hafnium dioxide(100) surface (#137), 8.9 Å slab
functional: PBE
E_vac − E_CBM: 1.8 eV
experimental value: HfO2 (phase not stated): electron affinity = 2.7 eV

C1 Ga2 S1(11-20) surface (#160), 7.0 Å slab
functional: PBEsol
E_vac − E_CBM: 4.1 eV